tellurium-doped P6₃mc AlN with 1.39% substitution on the nitrogen sublattice (6.7×10²⁰ dopant atoms/cm³) (periodic array of neutral dopants, undoped r2SCAN lattice, site symmetry m, no SOC) was studied in LAK on r2SCAN geometries (remark: not checked against measurements), where its computed mean energy of the lowest majority-spin impurity band in the gap above the valence band edge equals 0.68 eV, its computed lowest majority-spin in-gap impurity band, lower edge relative to the valence band maximum equals 0.47 eV, its computed E_IB,top − E_VBM for the lowest majority-spin in-gap impurity band equals 0.90 eV, its filling of the lowest majority-spin dopant-induced band inside the gap equals 100 %, its PDOS weight on Te of the lowest majority-spin in-gap impurity state equals 39 % and its weight on atoms neighboring Te of the lowest majority-spin impurity band in the band gap equals 7 %.